{"formula": "HoAgSe2", "sg": "P-42_1m", "xc": "r²SCAN", "E_f [eV atom⁻¹]": -1.43}